First-principles data

At the a collision-limit estimate on PBE0-D3(BJ) level, the gas-phase reaction Pt(C5Me5)Me3 → PtMe3 + C5Me5 (remark: not checked against measurements) shows a maximum possible log10 k∞ at 200 °C, k∞ in s⁻¹ of -11.3, a maximum possible log10 k∞ at 300 °C, k∞ in s⁻¹ of -5.6 and a maximum possible log10 k∞ at 400 °C, k∞ in s⁻¹ of -1.6.
According to a collision-limit estimate on ωB97M-V//PBE0-D3(BJ), the gas-phase reaction MoCl5(OMe) → MoCl5 + OMe (remark: not checked against measurements; unsure, as CCSD(T) disagrees) has a maximum possible log10 k∞ at 200 °C, k∞ in s⁻¹ of 1.5, a maximum possible log10 k∞ at 300 °C, k∞ in s⁻¹ of 4.5 and a maximum possible log10 k∞ at 400 °C, k∞ in s⁻¹ of 6.6.